First-principles data

Formula  Symmetry  Theory  Remark  Adsorption energy of H less that of OH by RPBE [eV]
Pd19Tl5  Pmm2  RPBE  −1.16 eV on another face  -0.90